Relaxed structures from a DFT study of Al(CH3)2 adsorbed on Al/Co-terminated CoAl(110) precovered with 3.3 PF3 per nm²

They can include metastable forms and reference structures, such as a clean host or a free molecule. Learned potentials proposed many of the starting structures, and made any amorphous part.

A slab (Al33C2Co32F9H6P3), relaxed in rev-vdW-DF2 with the first 32 atoms held:
85
Lattice="9.8332 0 0 -3.2777 9.2708 0 0 0 25" pbc="T T F"
Al 0 0 6
Co 2.458 0 6
Al 4.917 0 6
Co 7.375 0 6
Co -0.819 2.318 6
Al 1.639 2.318 6
Co 4.097 2.318 6
Al 6.555 2.318 6
Al -1.639 4.635 6
Co 0.819 4.635 6
Al 3.278 4.635 6
Co 5.736 4.635 6
Co -2.458 6.953 6
Al 0 6.953 6
Co 2.458 6.953 6
Al 4.917 6.953 6
Co 0.819 1.159 8.007
Al 3.278 1.159 8.007
Co 5.736 1.159 8.007
Al 8.194 1.159 8.007
Al 0 3.477 8.007
Co 2.458 3.477 8.007
Al 4.917 3.477 8.007
Co 7.375 3.477 8.007
Co -0.819 5.794 8.007
Al 1.639 5.794 8.007
Co 4.097 5.794 8.007
Al 6.555 5.794 8.007
Al -1.639 8.112 8.007
Co 0.819 8.112 8.007
Al 3.278 8.112 8.007
Co 5.736 8.112 8.007
Al 4.904 0.011 10.01
Al 1.64 2.319 10.027
Co 4.072 2.338 10.013
Al 6.547 2.319 10.011
Co 9.005 2.317 10.012
Al -1.624 4.627 10.01
Co 0.847 4.619 10.013
Al 3.288 4.65 10.042
Co 5.748 4.636 10.015
Al 0.004 6.946 10.011
Co 2.454 6.964 10.015
Al 4.921 6.959 10.008
Co 7.369 6.955 9.983
Al 6.538 9.246 10.017
Co -0.817 9.262 10.012
Co 4.101 9.266 9.984
Co 5.709 1.173 11.922
Co -0.797 5.773 11.922
Co 0.775 1.095 11.957
Al 8.16 1.153 12.017
Al 4.919 3.493 12.039
Al 1.654 5.802 12.039
Al 6.625 5.784 12.01
Co 4.16 5.882 12.022
Al -1.632 8.077 12.016
Al 3.246 8.174 12.011
Al 3.242 1.159 12.06
Al 0.012 3.443 12.06
Co 2.468 3.49 12.141
Co 7.366 3.474 12.11
Co 5.681 8.033 12.134
Co 0.821 8.103 12.11
H 4.255 6.021 13.742
C 4.93 6.981 13.774
Al 0.095 0.13 13.934
P 7.431 3.433 14.142
P 0.757 8.152 14.142
P 2.548 3.606 14.182
H 5.744 6.615 14.419
H 4.308 7.625 14.416
F 3.563 0.201 14.917
F -1.002 3.415 14.919
F 3.951 3.545 14.946
F 2.015 4.906 14.944
F 6.79 2.232 14.969
F 6.792 4.6 15.021
F -0.174 7.158 14.967
F 2.065 7.925 15.025
F 1.813 2.563 15.126
C 6.519 9.203 15.871
H 8.748 0.022 16.197
H 6.886 8.212 16.183
H 0.553 0.697 16.394

A slab (Al33C2Co32F9H6P3), relaxed in rev-vdW-DF2 with the first 32 atoms held:
85
Lattice="9.8332 0 0 -3.2777 9.2708 0 0 0 25" pbc="T T F"
Al 0 0 6
Co 2.458 0 6
Al 4.917 0 6
Co 7.375 0 6
Co -0.819 2.318 6
Al 1.639 2.318 6
Co 4.097 2.318 6
Al 6.555 2.318 6
Al -1.639 4.635 6
Co 0.819 4.635 6
Al 3.278 4.635 6
Co 5.736 4.635 6
Co -2.458 6.953 6
Al 0 6.953 6
Co 2.458 6.953 6
Al 4.917 6.953 6
Co 0.819 1.159 8.007
Al 3.278 1.159 8.007
Co 5.736 1.159 8.007
Al 8.194 1.159 8.007
Al 0 3.477 8.007
Co 2.458 3.477 8.007
Al 4.917 3.477 8.007
Co 7.375 3.477 8.007
Co -0.819 5.794 8.007
Al 1.639 5.794 8.007
Co 4.097 5.794 8.007
Al 6.555 5.794 8.007
Al -1.639 8.112 8.007
Co 0.819 8.112 8.007
Al 3.278 8.112 8.007
Co 5.736 8.112 8.007
Co 2.441 0.008 9.979
Al 4.9 0.006 10.005
Co 7.363 0.007 10.013
Co -0.814 2.309 9.989
Al 1.634 2.323 10.026
Co 4.089 2.324 10.037
Al 6.553 2.328 10.015
Al -1.63 4.626 10.021
Co 0.823 4.633 10.041
Al 3.287 4.645 10.03
Co 5.735 4.652 9.997
Co -2.447 6.935 10.021
Co 2.469 6.948 9.979
Al 0.005 6.955 10.006
Al 4.924 6.958 10.002
Al 6.537 9.249 10.019
Co 7.367 3.492 11.936
Co 0.807 8.124 11.917
Co 0.772 1.12 11.964
Al 8.159 1.18 12.021
Al 4.94 3.498 12.031
Al 1.656 5.822 12.026
Co 4.103 5.893 11.996
Al -1.632 8.125 12.002
Al 3.225 8.141 11.999
Al 3.221 1.148 12.06
Co 5.696 1.16 12.104
Al -0.015 3.446 12.083
Co 2.47 3.496 12.115
Co -0.796 5.821 12.121
Al 6.591 5.779 12.066
Co 5.686 8.057 12.1
H 4.243 6.028 13.74
C 5.234 6.626 13.664
Al 0.097 0.209 13.943
P 5.722 0.93 14.126
P 2.648 3.626 14.142
P -0.709 6.03 14.143
H 5.955 5.981 14.206
H 5.008 7.431 14.379
F 4.093 3.561 14.84
F 3.139 8.912 14.8
F 2.208 4.934 14.943
F 0.421 6.896 14.854
F 4.379 0.807 14.974
F -1.898 6.716 14.981
F 6.445 1.981 15.073
F 1.944 2.597 15.129
F -0.601 4.752 15.085
C 9.76 0.177 15.887
H 9.265 1.101 16.225
H 0.925 0.14 16.348
H 5.901 8.59 16.256

A slab (Al33C2Co32F9H6P3), relaxed in rev-vdW-DF2 with the first 32 atoms held:
85
Lattice="9.8332 0 0 -3.2777 9.2708 0 0 0 25" pbc="T T F"
Al 0 0 6
Co 2.458 0 6
Al 4.917 0 6
Co 7.375 0 6
Co -0.819 2.318 6
Al 1.639 2.318 6
Co 4.097 2.318 6
Al 6.555 2.318 6
Al -1.639 4.635 6
Co 0.819 4.635 6
Al 3.278 4.635 6
Co 5.736 4.635 6
Co -2.458 6.953 6
Al 0 6.953 6
Co 2.458 6.953 6
Al 4.917 6.953 6
Co 0.819 1.159 8.007
Al 3.278 1.159 8.007
Co 5.736 1.159 8.007
Al 8.194 1.159 8.007
Al 0 3.477 8.007
Co 2.458 3.477 8.007
Al 4.917 3.477 8.007
Co 7.375 3.477 8.007
Co -0.819 5.794 8.007
Al 1.639 5.794 8.007
Co 4.097 5.794 8.007
Al 6.555 5.794 8.007
Al -1.639 8.112 8.007
Co 0.819 8.112 8.007
Al 3.278 8.112 8.007
Co 5.736 8.112 8.007
Al 4.915 0 10.029
Co 7.358 0.013 10.007
Co -0.819 2.314 9.985
Al 1.639 2.311 10.017
Co 4.097 2.32 10.032
Al 6.56 2.32 10.015
Co 0.82 4.636 10.03
Al 3.277 4.644 10.022
Co 5.737 4.636 9.983
Al 8.193 4.631 10.016
Co -2.441 6.939 10.005
Al 0 6.958 10.026
Co 2.456 6.959 9.991
Al 4.909 6.951 9.999
Al -3.273 9.268 10.006
Co -0.818 9.268 9.994
Co 0.826 1.145 11.937
Co 7.378 3.472 11.937
Co 4.097 5.813 11.947
Co 5.724 8.089 11.95
Al -0.001 3.445 12.037
Al 4.921 3.508 12.036
Al 6.531 5.814 12.048
Co 0.816 8.117 11.955
Al 3.275 1.147 12.066
Al 8.232 1.119 12.065
Co 5.755 1.191 12.108
Co 2.455 3.478 12.091
Co -0.83 5.772 12.101
Al 1.639 5.818 12.055
Al -1.672 8.106 12.089
Al 3.295 8.12 12.081
P 5.935 1.282 14.135
P 2.473 3.569 14.125
P -1.025 5.646 14.122
Al 5.655 7.905 14.356
F 7.369 5.877 14.825
F 7.032 0.401 14.925
F 6.33 2.627 14.881
F 3.838 3.514 14.936
F -0.742 4.292 14.909
F 1.91 4.852 14.882
F 1.71 2.499 15.006
H -1.871 9.044 15.005
F 4.728 0.868 15.076
F -0.236 6.611 15.095
H 3.351 6.865 15.101
C 4.397 6.835 15.436
C -2.875 8.923 15.439
H 4.7 5.779 15.486
H 0.01 0.666 15.622
H -2.766 8.425 16.417
H 4.426 7.235 16.465

A slab (Al33C2Co32F9H6P3), relaxed in rev-vdW-DF2 with the first 32 atoms held:
85
Lattice="9.8332 0 0 -3.2777 9.2708 0 0 0 25" pbc="T T F"
Al 0 0 6
Co 2.458 0 6
Al 4.917 0 6
Co 7.375 0 6
Co -0.819 2.318 6
Al 1.639 2.318 6
Co 4.097 2.318 6
Al 6.555 2.318 6
Al -1.639 4.635 6
Co 0.819 4.635 6
Al 3.278 4.635 6
Co 5.736 4.635 6
Co -2.458 6.953 6
Al 0 6.953 6
Co 2.458 6.953 6
Al 4.917 6.953 6
Co 0.819 1.159 8.007
Al 3.278 1.159 8.007
Co 5.736 1.159 8.007
Al 8.194 1.159 8.007
Al 0 3.477 8.007
Co 2.458 3.477 8.007
Al 4.917 3.477 8.007
Co 7.375 3.477 8.007
Co -0.819 5.794 8.007
Al 1.639 5.794 8.007
Co 4.097 5.794 8.007
Al 6.555 5.794 8.007
Al -1.639 8.112 8.007
Co 0.819 8.112 8.007
Al 3.278 8.112 8.007
Co 5.736 8.112 8.007
Co 2.437 0.016 9.999
Co 7.35 0.011 10.008
Co -0.797 2.303 9.999
Co 4.098 2.315 10.029
Al 6.556 2.323 10.014
Co 0.817 4.635 10.028
Al 3.272 4.628 10.025
Co 5.736 4.642 9.972
Al 8.194 4.631 10.019
Co -2.44 6.933 10.008
Al 0.005 6.956 10.014
Co 2.465 6.956 9.972
Al 4.92 6.958 9.993
Al 1.635 9.269 10.019
Al 6.551 9.264 10.008
Al 1.644 2.325 10.066
Co 7.387 3.48 11.924
Co 4.101 5.799 11.948
Co 0.818 8.124 11.924
Co 5.725 8.097 11.909
Al 3.262 1.149 12.047
Al 8.169 1.164 12.015
Al -0.005 3.458 12.047
Al 4.951 3.514 12.02
Al 1.662 5.839 12.02
Al -1.626 8.09 12.015
Co 0.774 1.095 12.127
Co 5.723 1.163 12.119
Co 2.482 3.51 12.113
Co -0.811 5.783 12.119
Al 6.519 5.784 12.095
Al 3.281 8.074 12.095
H 2.097 2.969 13.887
P 0.553 0.781 14.143
P 5.772 1.222 14.155
Al 3.729 5.276 14.176
P -0.773 5.849 14.155
C 2.602 3.68 14.6
F 6.252 8.843 14.718
F 5.792 2.624 14.928
F 0.54 6.339 14.929
F 4.609 0.578 15.024
F 6.965 0.573 14.981
F -0.988 4.536 15.022
F -1.787 6.753 14.98
F 1.827 0.531 15.058
F -0.104 1.899 15.059
H 3.228 3.017 15.218
H 1.767 4.05 15.219
C 4.375 6.2 15.782
H 5.475 6.247 15.794
H 4.015 7.241 15.811
H 4.039 5.692 16.699
